First-principles data

With LAK with a full core hole on r2SCAN geometries, we obtain for an O atom (of a hydroxyl; neighbours Zn at 2.05 Å (which has 5 O), In at 2.26 Å (6 O), In at 2.27 Å (6 O); H at 0.968 Å; 0.97 Å from the defect) at interstitial H (charge +1; as a hydroxyl; nearest metals Zn at 2.5 Å, In at 2.7 Å, In at 2.8 Å, In at 2.8 Å and In at 3.4 Å) in a-InGaZnO (In:Ga:Zn = 10:1:1) (smeared by 1 eV, energy axis anchored to the peak position measured for ZnO) (remark: not checked against measurements; a learned potential made the glass) an O K-edge XAS peak cross-section (1st of 2 peaks) of 1.24 Mb and an O K-edge absorption cross section at the 2nd of 2 peaks of 0.76 Mb. Calculations on an O atom (neighbours Ga at 1.81 Å (which has 4 O), Ga at 1.84 Å (5 O), Zn at 2.06 Å (4 O); 3.53 Å from the defect) at an O vacancy (charge 0; the missing O was bonded to 2 Ga and 1 Zn; nearest metals Ga at 1.4 Å, Ga at 1.6 Å, Zn at 2.4 Å, Ga at 3.1 Å and Ga at 3.3 Å) in amorphous GaZnO_x (Ga/Zn = 2/1) (smeared by 1 eV, energy axis anchored to the peak position measured for ZnO) with r2SCAN with half a core hole (remark: not checked against measurements; a learned potential made the glass) yield an O K-edge XAS peak cross-section (1st of 3 peaks) of 1.06 Mb, an O K-edge absorption cross section at the 2nd of 3 peaks of 0.86 Mb and a σ_abs at the 3rd of 3 O K-edge peaks of 0.68 Mb. Calculations on an O atom (of a hydroxyl; neighbours Ga at 2.03 Å (which has 5 O), Ga at 2.10 Å (5 O), In at 2.31 Å (6 O); H at 0.971 Å; 0.97 Å from the defect) at interstitial H (charge +1; as a hydroxyl; nearest metals Ga at 2.5 Å, In at 2.6 Å, Ga at 2.6 Å, Ga at 2.7 Å and In at 2.8 Å) in amorphous InGaO_x (In/Ga = 1/1) (smeared by 1 eV, energy axis anchored to the peak position measured for ZnO) with r2SCAN with half a core hole (remark: not checked against measurements; a learned potential made the glass; includes a lasting rearrangement of the glass) yield an O K-edge XAS peak cross-section (1st of 2 peaks) of 1.17 Mb and an O K-edge absorption cross section at the 2nd of 2 peaks of 0.91 Mb. With r2SCAN with half a core hole, we obtain for an O atom (neighbours Ga at 1.84 Å (which has 5 O), Ga at 2.09 Å (6 O), In at 2.20 Å (5 O), Ga at 2.25 Å (4 O); 2.43 Å from the defect) at an O vacancy (charge 0; the missing O was bonded to 3 Ga; nearest metals Ga at 1.5 Å, Ga at 1.7 Å, Ga at 2.3 Å, Ga at 3.1 Å and Zn at 3.1 Å) in a-InGaZnO (In:Ga:Zn = 1:4:1) (smeared by 1 eV, energy axis anchored to the peak position measured for ZnO) (remark: not checked against measurements; a learned potential made the glass) an O K-edge XAS peak cross-section (1st of 3 peaks) of 0.88 Mb, an O K-edge absorption cross section at the 2nd of 3 peaks of 0.94 Mb and a σ_abs at the 3rd of 3 O K-edge peaks of 1.22 Mb. Calculations on an O atom (neighbours Ga at 1.86 Å (which has 4 O), Zn at 1.91 Å (4 O), In at 2.10 Å (5 O)) in InGaZnO₄ in a low-density amorphous state at 5.53 g/cm³ (defect-free, melt-quenched sample 8, broadened by 1 eV, energy scale aligned to the experimental peak of ZnO) with LAK with a full core hole on r2SCAN geometries (remark: not checked against measurements; a learned potential made the glass) yield an O K-edge XAS peak cross-section (1st of 2 peaks) of 1.08 Mb and an O K-edge absorption cross section at the 2nd of 2 peaks of 0.89 Mb. Calculations on an O atom (neighbours Ga at 2.01 Å (which has 5 O), Ga at 2.03 Å (5 O), In at 2.10 Å (5 O), In at 2.39 Å (6 O)) in amorphous In-Ga-Zn oxide (In:Ga:Zn = 2:3:1) (defect-free, quenched sample 8, 1 eV broadening, energy scale calibrated to ZnO's measured peak) with LAK with a full core hole on r2SCAN geometries (remark: not checked against measurements; a learned potential made the glass) yield an O K-edge XAS peak cross-section (1st of 4 peaks) of 1.19 Mb, an O K-edge absorption cross section at the 2nd of 4 peaks of 0.71 Mb, a σ_abs at the 3rd of 4 O K-edge peaks of 0.63 Mb and a cross section at the 4th of 4 maxima in the O K-edge XANES of 0.40 Mb. Calculations on an O atom (of a hydroxyl; neighbours Zn at 1.96 Å (which has 5 O), Zn at 2.02 Å (4 O), Zn at 2.03 Å (4 O); H at 0.968 Å; 0.97 Å from the defect) at interstitial H (charge +1; as a hydroxyl; nearest metals Zn at 2.5 Å, Zn at 2.6 Å, Zn at 2.6 Å, Zn at 2.7 Å and Zn at 2.9 Å) in amorphous InZnO_x (In/Zn = 1/2) (smeared by 1 eV, energy axis anchored to the peak position measured for ZnO) with LAK with a full core hole on r2SCAN geometries (remark: not checked against measurements; a learned potential made the glass) yield an O K-edge XAS peak cross-section (1st of 4 peaks) of 1.07 Mb, an O K-edge absorption cross section at the 2nd of 4 peaks of 1.09 Mb, a σ_abs at the 3rd of 4 O K-edge peaks of 0.59 Mb and a cross section at the 4th of 4 maxima in the O K-edge XANES of 0.52 Mb. Calculations on an O atom (neighbours Zn at 1.95 Å (which has 4 O), In at 2.14 Å (6 O), In at 2.15 Å (5 O), In at 2.47 Å (6 O)) in amorphous In-Zn oxide (In:Zn = 5:1) (defect-free, quenched sample 1, 1 eV broadening, energy scale calibrated to ZnO's measured peak) with r2SCAN with half a core hole (remark: not checked against measurements; a learned potential made the glass) yield an O K-edge XAS peak cross-section (1st of 3 peaks) of 1.22 Mb, an O K-edge absorption cross section at the 2nd of 3 peaks of 0.78 Mb and a σ_abs at the 3rd of 3 O K-edge peaks of 0.79 Mb. With r2SCAN with half a core hole, we obtain for an O atom (neighbours Ga at 1.85 Å (which has 4 O), Zn at 1.89 Å (4 O), In at 2.17 Å (6 O)) in a-InGaZnO (In:Ga:Zn = 3:2:1) (defect-free, melt-quenched sample 6, broadened by 1 eV, energy scale aligned to the experimental peak of ZnO) (remark: not checked against measurements; a learned potential made the glass) an O K-edge XAS peak cross-section (1st of 2 peaks) of 1.19 Mb and an O K-edge absorption cross section at the 2nd of 2 peaks of 0.64 Mb. Calculations on an O atom (neighbours Ga at 1.85 Å (which has 4 O), Ga at 1.88 Å (4 O), Ga at 1.91 Å (4 O)) in amorphous GaZnO_x (Ga/Zn = 1/1) (defect-free, melt-quenched sample 7, broadened by 1 eV, energy scale aligned to the experimental peak of ZnO) with r2SCAN with half a core hole (remark: not checked against measurements; a learned potential made the glass) yield a σ_abs at the only O K-edge peak of 1.70 Mb. With r2SCAN with half a core hole, we obtain for an O atom (neighbours Ga at 1.90 Å (which has 5 O), Ga at 1.91 Å (5 O), In at 2.15 Å (5 O)) in amorphous InGaO_x (In/Ga = 1/2) (defect-free, melt-quenched sample 5, broadened by 1 eV, energy scale aligned to the experimental peak of ZnO) (remark: not checked against measurements; a learned potential made the glass) an O K-edge XAS peak cross-section (1st of 3 peaks) of 1.06 Mb, an O K-edge absorption cross section at the 2nd of 3 peaks of 0.73 Mb and a σ_abs at the 3rd of 3 O K-edge peaks of 1.03 Mb. With LAK with a full core hole on r2SCAN geometries, we obtain for an O atom (of a hydroxyl; neighbours Zn at 1.94 Å (which has 4 O), Zn at 2.14 Å (5 O), Zn at 2.16 Å (4 O); H at 0.967 Å; 0.97 Å from the defect) at interstitial H (charge +1; as a hydroxyl; nearest metals Zn at 2.5 Å, Zn at 2.6 Å, Zn at 2.6 Å, Zn at 2.9 Å and Zn at 3.0 Å) in a-InGaZnO (In:Ga:Zn = 1:1:2) (smeared by 1 eV, energy axis anchored to the peak position measured for ZnO) (remark: not checked against measurements; a learned potential made the glass; includes a lasting rearrangement of the glass) an O K-edge XAS peak cross-section (1st of 4 peaks) of 1.54 Mb, an O K-edge absorption cross section at the 2nd of 4 peaks of 1.09 Mb, a σ_abs at the 3rd of 4 O K-edge peaks of 0.56 Mb and a cross section at the 4th of 4 maxima in the O K-edge XANES of 0.52 Mb. Calculations on an O atom (neighbours Zn at 1.88 Å (which has 3 O), In at 2.04 Å (6 O), In at 2.13 Å (5 O)) in amorphous InZnO_x (In/Zn = 2/1) (defect-free, melt-quenched sample 6, broadened by 1 eV, energy scale aligned to the experimental peak of ZnO) with r2SCAN with a full core hole (remark: not checked against measurements; a learned potential made the glass) yield an O K-edge XAS peak cross-section (1st of 3 peaks) of 1.03 Mb, an O K-edge absorption cross section at the 2nd of 3 peaks of 0.61 Mb and a σ_abs at the 3rd of 3 O K-edge peaks of 0.65 Mb. Calculations on an O atom (neighbours Ga at 1.83 Å (which has 4 O), Ga at 1.87 Å (4 O), Ga at 1.87 Å (4 O)) in amorphous InGaO_x (In/Ga = 1/5) (defect-free, melt-quenched sample 8, broadened by 1 eV, energy scale aligned to the experimental peak of ZnO) with r2SCAN with a full core hole (remark: not checked against measurements; a learned potential made the glass) yield a σ_abs at the only O K-edge peak of 1.15 Mb. With r2SCAN with half a core hole, we obtain for an O atom (neighbours Ga at 1.89 Å (which has 5 O), Ga at 1.90 Å (4 O), Zn at 1.95 Å (4 O), Zn at 2.32 Å (5 O)) in a-InGaZnO (In:Ga:Zn = 1:3:2) (defect-free, melt-quenched sample 6, broadened by 1 eV, energy scale aligned to the experimental peak of ZnO) (remark: not checked against measurements; a learned potential made the glass) a σ_abs at the only O K-edge peak of 1.40 Mb. Calculations on an O atom (neighbours In at 2.14 Å (which has 6 O), In at 2.20 Å (6 O), In at 2.20 Å (5 O), In at 2.24 Å (6 O)) in amorphous In-Ga-Zn oxide (In:Ga:Zn = 3:1:1) (defect-free, quenched sample 6, 1 eV broadening, energy scale calibrated to ZnO's measured peak) with LAK with a full core hole on r2SCAN geometries (remark: not checked against measurements; a learned potential made the glass) yield an O K-edge XAS peak cross-section (1st of 3 peaks) of 1.27 Mb, an O K-edge absorption cross section at the 2nd of 3 peaks of 0.54 Mb and a σ_abs at the 3rd of 3 O K-edge peaks of 0.96 Mb. With LAK with a full core hole on r2SCAN geometries, we obtain for an O atom (neighbours In at 2.07 Å (which has 5 O), In at 2.08 Å (5 O), In at 2.11 Å (6 O)) in amorphous InGaO_x (In/Ga = 2/1) (defect-free, melt-quenched sample 6, broadened by 1 eV, energy scale aligned to the experimental peak of ZnO) (remark: not checked against measurements; a learned potential made the glass) an O K-edge XAS peak cross-section (1st of 5 peaks) of 1.24 Mb, an O K-edge absorption cross section at the 2nd of 5 peaks of 0.53 Mb, a σ_abs at the 3rd of 5 O K-edge peaks of 0.64 Mb, a cross section at the 4th of 5 maxima in the O K-edge XANES of 0.44 Mb and a cross section at the 5th of 5 maxima in the O K-edge XANES of 0.45 Mb. Calculations on an O atom (neighbours In at 2.04 Å (which has 5 O), In at 2.12 Å (5 O), In at 2.27 Å (6 O); 3.03 Å from the defect) at an O vacancy (charge +2; the missing O was bonded to 4 In; nearest metals In at 2.6 Å, In at 2.7 Å, In at 2.7 Å, In at 2.8 Å and Zn at 3.4 Å) in amorphous InZnO_x (In/Zn = 1/1) (smeared by 1 eV, energy axis anchored to the peak position measured for ZnO) with LAK with a full core hole on r2SCAN geometries (remark: not checked against measurements; a learned potential made the glass; includes a lasting rearrangement of the glass) yield an O K-edge XAS peak cross-section (1st of 3 peaks) of 0.89 Mb, an O K-edge absorption cross section at the 2nd of 3 peaks of 0.62 Mb and a σ_abs at the 3rd of 3 O K-edge peaks of 0.62 Mb. With LAK with a full core hole on r2SCAN geometries, we obtain for an O atom (neighbours In at 2.08 Å (which has 4 O), In at 2.11 Å (5 O), In at 2.17 Å (6 O)) in amorphous In2O3 (defect-free, quenched sample 7, 1 eV broadening, energy scale calibrated to ZnO's measured peak) (remark: not checked against measurements; a learned potential made the glass) an O K-edge XAS peak cross-section (1st of 3 peaks) of 0.83 Mb, an O K-edge absorption cross section at the 2nd of 3 peaks of 0.79 Mb and a σ_abs at the 3rd of 3 O K-edge peaks of 0.32 Mb. With r2SCAN with a full core hole, we obtain for an O atom (neighbours Ga at 1.81 Å (which has 4 O), Zn at 1.95 Å (4 O), Zn at 1.95 Å (4 O); 3.22 Å from the defect) at an O vacancy (charge 0; the missing O was bonded to 1 Ga and 3 Zn; nearest metals Zn at 1.4 Å, Zn at 1.8 Å, Zn at 1.9 Å, Ga at 3.0 Å and Zn at 3.4 Å) in amorphous GaZnO_x (Ga/Zn = 1/5) (smeared by 1 eV, energy axis anchored to the peak position measured for ZnO) (remark: not checked against measurements; a learned potential made the glass; includes a lasting rearrangement of the glass) an O K-edge XAS peak cross-section (1st of 3 peaks) of 1.10 Mb, an O K-edge absorption cross section at the 2nd of 3 peaks of 0.91 Mb and a σ_abs at the 3rd of 3 O K-edge peaks of 0.40 Mb. With r2SCAN with half a core hole, we obtain for an O atom (neighbours Zn at 2.00 Å (which has 4 O), Zn at 2.09 Å (4 O), In at 2.11 Å (5 O), In at 2.20 Å (6 O)) in a-InGaZnO (In:Ga:Zn = 1:1:4) (defect-free, melt-quenched sample 6, broadened by 1 eV, energy scale aligned to the experimental peak of ZnO) (remark: not checked against measurements; a learned potential made the glass) an O K-edge XAS peak cross-section (1st of 4 peaks) of 0.93 Mb, an O K-edge absorption cross section at the 2nd of 4 peaks of 1.04 Mb, a σ_abs at the 3rd of 4 O K-edge peaks of 0.77 Mb and a cross section at the 4th of 4 maxima in the O K-edge XANES of 0.83 Mb. Calculations on an O atom (neighbours Zn at 2.00 Å (which has 4 O), Zn at 2.03 Å (4 O), In at 2.18 Å (6 O), In at 2.40 Å (6 O)) in amorphous In-Ga-Zn oxide (In:Ga:Zn = 5:1:6) (defect-free, quenched sample 6, 1 eV broadening, energy scale calibrated to ZnO's measured peak) with r2SCAN with a full core hole (remark: not checked against measurements; a learned potential made the glass) yield an O K-edge XAS peak cross-section (1st of 3 peaks) of 1.26 Mb, an O K-edge absorption cross section at the 2nd of 3 peaks of 0.75 Mb and a σ_abs at the 3rd of 3 O K-edge peaks of 0.36 Mb. Calculations on an O atom (neighbours Zn at 1.95 Å (which has 4 O), In at 2.10 Å (5 O), In at 2.17 Å (5 O), Zn at 2.21 Å (5 O)) in a-InGaZnO (In:Ga:Zn = 3:1:2) (defect-free, melt-quenched sample 6, broadened by 1 eV, energy scale aligned to the experimental peak of ZnO) with r2SCAN with half a core hole (remark: not checked against measurements; a learned potential made the glass) yield an O K-edge XAS peak cross-section (1st of 2 peaks) of 1.30 Mb and an O K-edge absorption cross section at the 2nd of 2 peaks of 0.50 Mb. With LAK with a full core hole on r2SCAN geometries, we obtain for an O atom (neighbours Ga at 1.80 Å (which has 4 O), Ga at 1.96 Å (5 O), Ga at 1.98 Å (5 O)) in amorphous form of Ga₂O₃ (quenched configuration 7, free of defects, after an energy-lowering rearrangement, broadening width 1 eV, measured ZnO peak used as the energy calibration standard) (remark: not checked against measurements; a learned potential made the glass) an O K-edge XAS peak cross-section (1st of 2 peaks) of 1.36 Mb and an O K-edge absorption cross section at the 2nd of 2 peaks of 0.58 Mb. Calculations on an O atom (neighbours Zn at 1.93 Å (which has 4 O), Zn at 1.98 Å (4 O), Zn at 2.03 Å (4 O), In at 2.25 Å (5 O)) in amorphous InZnO_x (In/Zn = 1/3) (defect-free, melt-quenched sample 7, broadened by 1 eV, energy scale aligned to the experimental peak of ZnO) with r2SCAN with a full core hole (remark: not checked against measurements; a learned potential made the glass) yield an O K-edge XAS peak cross-section (1st of 4 peaks) of 1.06 Mb, an O K-edge absorption cross section at the 2nd of 4 peaks of 0.90 Mb, a σ_abs at the 3rd of 4 O K-edge peaks of 0.41 Mb and a cross section at the 4th of 4 maxima in the O K-edge XANES of 0.35 Mb. With LAK with a full core hole on r2SCAN geometries, we obtain for an O atom (neighbours Ga at 1.82 Å (which has 5 O), Zn at 1.89 Å (4 O), Zn at 1.99 Å (3 O); 2.48 Å from the defect) at an O vacancy (charge 0; the missing O was bonded to 2 Ga and 2 Zn; nearest metals Zn at 1.6 Å, Ga at 1.6 Å, Zn at 2.2 Å, Ga at 2.3 Å and Ga at 3.2 Å) in amorphous Ga-Zn oxide (Ga:Zn = 5:1) (1 eV broadening, energy scale calibrated to ZnO's measured peak) (remark: not checked against measurements; a learned potential made the glass) an O K-edge XAS peak cross-section (1st of 2 peaks) of 1.14 Mb and an O K-edge absorption cross section at the 2nd of 2 peaks of 0.52 Mb. With r2SCAN with a full core hole, we obtain for an O atom (neighbours Ga at 1.80 Å (which has 4 O), Ga at 1.84 Å (5 O), Zn at 2.01 Å (4 O)) in amorphous GaZnO_x (Ga/Zn = 1/2) (defect-free, melt-quenched sample 4, broadened by 1 eV, energy scale aligned to the experimental peak of ZnO) (remark: not checked against measurements; a learned potential made the glass) an O K-edge XAS peak cross-section (1st of 4 peaks) of 1.09 Mb, an O K-edge absorption cross section at the 2nd of 4 peaks of 0.88 Mb, a σ_abs at the 3rd of 4 O K-edge peaks of 0.51 Mb and a cross section at the 4th of 4 maxima in the O K-edge XANES of 0.53 Mb. Calculations on the mean spectrum of 8 random O atoms in a-InGaZnO (In:Ga:Zn = 2:1:3) (defect-free, melt-quenched sample 5, broadened by 1 eV, energy scale aligned to the experimental peak of ZnO) with r2SCAN with half a core hole (remark: not checked against measurements; a learned potential made the glass) yield an O K-edge XAS peak cross-section (1st of 2 peaks) of 0.95 Mb and an O K-edge absorption cross section at the 2nd of 2 peaks of 1.00 Mb. Calculations on an O atom (neighbours In at 2.06 Å (which has 5 O), In at 2.15 Å (6 O), In at 2.25 Å (5 O)) in a-InGaZnO (In:Ga:Zn = 4:2:3) (defect-free, melt-quenched sample 6, broadened by 1 eV, energy scale aligned to the experimental peak of ZnO) with r2SCAN with half a core hole (remark: not checked against measurements; a learned potential made the glass) yield an O K-edge XAS peak cross-section (1st of 4 peaks) of 1.12 Mb, an O K-edge absorption cross section at the 2nd of 4 peaks of 0.79 Mb, a σ_abs at the 3rd of 4 O K-edge peaks of 0.47 Mb and a cross section at the 4th of 4 maxima in the O K-edge XANES of 0.48 Mb. With LAK with a full core hole on r2SCAN geometries, we obtain for an O atom (neighbours Zn at 1.92 Å (which has 4 O), Zn at 1.98 Å (4 O), Zn at 2.01 Å (4 O), In at 2.25 Å (5 O)) in amorphous InZnO_x (In/Zn = 1/5) (defect-free, melt-quenched sample 1, broadened by 1 eV, energy scale aligned to the experimental peak of ZnO) (remark: not checked against measurements; a learned potential made the glass) an O K-edge XAS peak cross-section (1st of 2 peaks) of 0.83 Mb and an O K-edge absorption cross section at the 2nd of 2 peaks of 0.84 Mb.